Compound  Space group  System  Functional  Remark  Result
Rb2CdGeSe4  I-4  on the lattice of K2CdGeSe4  HSE  -  calculated min. direct gap 2.659 eV; median optical transition energy 6.491 eV
Ni₇Ta  C2/m, monoclinic  -  EAM (force field)  -  bulk modulus B 195 GPa
CaIn2Sb  P4/mmm  at 3 GPa  r²SCAN  doubtful: the k-mesh, or the interpolation on it, may be too coarse  lattice constant a 4.482 Å; lattice parameter c 5.036 Å; mean nearest-neighbour distance 3.169 Å; minimum first-shell coordination distance d_min of In 3.169 Å; longest In–neighbour distance in the first coordination sphere 3.371 Å
FeCoSi  Pnma  at 10 GPa  PBEsol+DMFT  -  long-time d-shell moment in the paramagnet (maximum over sites) 0.536 μ_B; highest instantaneous on-site magnetic moment of the d electrons 1.758 μ_B; quasiparticle mass renormalisation 1.584
Sc₃As₂Se  P6₃/mmc, hexagonal  -  PET-OMat-S (machine-learned potential)  without LO-TO splitting  maximum zone-center phonon frequency (no LO-TO splitting) 274 1/cm
Mn₃CdSe₂Te₂  R3m, rhombohedral  at 0.5 GPa  GGA-PBEsol  not the ground state  average volume per atom 28 A^3/atom
ZnSnS₂  P6₃mc, hexagonal  -  rev-vdW-DF2  -  average volume per atom 25 A^3/atom
In₂PdLu₆  P-62m, hexagonal  -  PET-OMat-S (machine-learned potential)  -  average volume per atom 26 A^3/atom
CaPbZn2O2S2  P3m1  -  LDA+U  -  average volume per atom 17 A^3/atom
K2ZnCl2Br2  I4/mmm  -  vdW-DF-cx  -  m_e* 0.48 m_0
Cu₃WTi₄  P4/mmm, tetragonal  (100) plane strained biaxially by -4.5%  EAM (force field)  -  average volume per atom 15 A^3/atom
ZrSnO₃  Amm2, orthorhombic  (010) plane strained biaxially by +1%  GGA-PBEsol  -  m_e* 0.37 m_0
Zr2CrMnFe2  Cmcm  -  WC  doubtful  magnetization M 0.5 μB per atom
UNCl  P4/nmm  +1% uniaxial strain along [001]  LDA+U  -  magnetization M 0.7 μB per atom
SnO₂  Fd-3m, cubic  [110]–[001] shear strain: +1.5%  GGA-PBEsol  -  strain energy per atom 0.737 meV atom⁻¹; shear stress 1.065 GPa
In₃SrBa₂Si₃H₃  R3, rhombohedral  -  HSE  -  calculated E_g 1.0 eV